First-principles data

Calculations on an O atom (bonded to 2 In and 1 Zn; 2.89 Å from the defect) at interstitial H (charge -1; as a hydroxyl; nearest metals Ga at 2.3 Å, In at 2.7 Å, In at 2.8 Å, In at 3.1 Å and Ga at 3.2 Å) in amorphous oxide with a metal composition of In:Ga:Zn = 2:3:1 with DFT-r2SCAN (remark: such values missed their lab check; a learned potential made the glass; it may ionize in a larger cell; metals trap two of the electrons, and in HSE06 such forms are almost never as stable as charge +1) yield a C_Q(¹⁷O) of 3.50 MHz and an electric-field-gradient (EFG) asymmetry η of 0.32.

With LAK on r²SCAN geometries, we obtain for an O atom (bonded to 2 Ga; to 2 Ga and 1 Zn without the defect; 3.59 Å from the defect) at an O vacancy (charge 0; the missing O was bonded to 2 Ga and 1 Zn; nearest metals Ga at 1.4 Å, Ga at 1.6 Å, Zn at 2.3 Å, Ga at 2.8 Å and Ga at 3.2 Å) in amorphous Ga-Zn oxide (Ga:Zn = 5:1) (remark: such values missed their lab check; a learned potential made the glass) a C_Q(¹⁷O) of -4.44 MHz.

With DFT-r2SCAN, we obtain for an O atom (bonded to 1 In and 2 Ga; 3.34 Å from the defect) at interstitial H (charge -1; as H on metal; nearest metals Ga at 1.5 Å, Ga at 2.5 Å, Ga at 3.0 Å, Ga at 3.1 Å and Ga at 3.3 Å) in In-Ga-O in the amorphous phase (In:Ga at. ratio 1:2) (remark: such values missed their lab check; a learned potential made the glass; usually not the lowest form at this charge) a C_Q(¹⁷O) of 5.42 MHz and an electric-field-gradient (EFG) asymmetry η of 0.73.

With DFT-r2SCAN, we obtain for an O atom (bonded to 1 Ga and 2 Zn; 3.42 Å from the defect) at an O vacancy holding one H (charge +1; as H on metal; the missing O was bonded to 1 Ga and 3 Zn; nearest metals Ga at 1.9 Å, Zn at 2.1 Å, Zn at 2.7 Å, Ga at 2.8 Å and Zn at 3.1 Å) in Ga-Zn-O in the amorphous phase (Ga:Zn at. ratio 1:1) (remark: such values missed their lab check; a learned potential made the glass) a C_Q(¹⁷O) of 4.85 MHz and an electric-field-gradient (EFG) asymmetry η of 0.24.

With HSE06 on r²SCAN geometries, we obtain for an O atom (bonded to 4 In; 2.76 Å from the defect) at interstitial H (charge -1; as a hydroxyl; nearest metals In at 2.4 Å, In at 2.5 Å, In at 2.7 Å, In at 2.9 Å and In at 2.9 Å) in amorphous In2O3 (remark: such values missed their lab check; a learned potential made the glass; it may ionize in a larger cell; metals trap two of the electrons, and in HSE06 such forms are almost never as stable as charge +1; includes a lasting rearrangement of the glass) a C_Q(¹⁷O) of -1.44 MHz.

With HSE06 on r²SCAN geometries, we obtain for an O atom (bonded to 2 Ga and 1 Zn at 1.84 to 2.08 Å) in amorphous oxide with a metal composition of In:Ga:Zn = 1:4:1 (defect-free quenched configuration #4) (remark: such values missed their lab check; a learned potential made the glass) a C_Q(¹⁷O) of 5.25 MHz.

Calculations on an O atom (bonded to 3 Ga at 1.87 to 2.15 Å) in Ga-Zn-O in the amorphous phase (Ga:Zn at. ratio 2:1) (defect-free quenched configuration #5) with DFT-r2SCAN (remark: such values missed their lab check; a learned potential made the glass) yield a C_Q(¹⁷O) of 4.32 MHz and an electric-field-gradient (EFG) asymmetry η of 0.61.

Calculations on an O atom (bonded to 2 In and 1 Ga at 1.81 to 2.17 Å) in In-Ga-O in the amorphous phase (In:Ga at. ratio 1:1) (defect-free quenched configuration #8) with DFT-r2SCAN (remark: such values missed their lab check; a learned potential made the glass; the sign means little, as η is near 1) yield a C_Q(¹⁷O) of 2.62 MHz and an electric-field-gradient (EFG) asymmetry η of 0.93.